Computed values

* Al1 Co1 Li1 O4 (space group C2/c, no. 15): r2SCAN+U net spin moment 0.00 μB/atom
* C1 Mn2 N2 O1 (space group C2, no. 5): r2SCAN meta-GGA largest local moment 3.99 μB, magnetization 0.00 T, magnetic energy difference ΔE = E_other − EFM (lowest-energy other order) -158.2 meV per magnetic atom